[HSE06 on r2SCAN geometries] amorphous In-Ga-Zn-O (In:Ga:Zn = 1:1:4), Ga atom (bonded to 4 O; 3.83 Å from the defect) at an O vacancy with one H 4.2 Å away (charge -1; as H on metal; the missing O was bonded to 4 Zn; the metals nearest to the vacant site are Zn at 1.5 Å, Zn at 1.7 Å, In at 2.1 Å, Zn at 2.7 Å and Zn at 3.3 Å) (remark: such values missed their lab check; a learned potential made the glass; it may ionize in a larger cell; metals trap two of the electrons, and in HSE06 such forms are almost never as stable as charge +1): ⁷¹Ga quadrupole coupling C_Q (eQV_zz/h) = -14.9 MHz
[DFT (r2SCAN)] amorphous In-Ga-Zn-O (In:Ga:Zn = 2:3:1), Ga atom (bonded to 4 O and 1 H; to 4 O without the defect; 1.69 Å from the defect) at interstitial H (charge -1; as H on metal; nearest metals Zn at 1.6 Å, Ga at 1.7 Å, Ga at 3.2 Å, Ga at 3.5 Å and Zn at 3.6 Å) (remark: such values missed their lab check; a learned potential made the glass; usually not the lowest form at this charge): ⁷¹Ga quadrupole coupling C_Q (eQV_zz/h) = 16.8 MHz, η (EFG) = 0.26
[DFT (r2SCAN)] amorphous indium-gallium oxide (1:5 In:Ga), Ga atom (with a share of the trapped electrons; neighbours O at 1.92, 1.92 and 1.92 Å; H at 1.83 Å; nearest metal Ga at 2.45 Å; 1.28 Å from the defect) at an O vacancy holding one H (charge -1; as H on metal; the missing O was bonded to 1 In and 2 Ga; nearest metals Ga at 1.3 Å, Ga at 1.8 Å, In at 2.4 Å, Ga at 3.1 Å and Ga at 3.6 Å) (remark: such values missed their lab check; a learned potential made the glass; the structure isn't a minimum in HSE06; it may ionize in a larger cell; metals trap two of the electrons, and in HSE06 such forms are almost never as stable as charge +1; the sign means little, as η is near 1): ⁷¹Ga quadrupole coupling C_Q (eQV_zz/h) = 13.4 MHz, η (EFG) = 0.99
[DFT (r2SCAN)] amorphous In-Ga oxide (In:Ga = 1:2), Ga atom (bonded to 4 O; 2.84 Å from the defect) at interstitial H (charge -1; as H on metal; nearest metals Ga at 1.5 Å, Ga at 1.9 Å, Ga at 2.8 Å, In at 3.0 Å and Ga at 3.1 Å) (remark: such values missed their lab check; a learned potential made the glass; usually not the lowest form at this charge): ⁷¹Ga quadrupole coupling C_Q (eQV_zz/h) = 15.9 MHz, η (EFG) = 0.65